First-principles data

| compound | symmetry | theory | relative energy vs. the wurtzite polymorph [meV per atom] |
|---|---|---|---|
| rock-salt cadmium sulphide | Fm-3m, #225 | LDA | 72.06 |